1. Si-N bond breaking in silicon nitride (modeled by the cluster Si(NH2)3-N(SiH3)2) by H2O with assistance from F⁻ in aqueous solution, 3 added explicit waters, c(etchant) = 1 mol/L, along the associative path: LC-ωPBE-D3(BJ)/SMD//B3LYP-D4 (remark: this method missed its lab check) Gibbs energy of the reactant complex relative to the separated reactants (25 °C) 27.1 kJ/mol, Gibbs energy of the first transition state relative to the separated reactants (Si-O forms and 2 H transfers, 25 °C) 87.2 kJ/mol, Gibbs energy of the intermediate relative to the separated reactants (adduct, 25 °C) 10.2 kJ/mol, Gibbs energy of the second transition state relative to the separated reactants (Si-N breaks and 2 H transfers, 25 °C) 86.2 kJ/mol, Gibbs energy of the product complex relative to the separated reactants (25 °C) -14.2 kJ/mol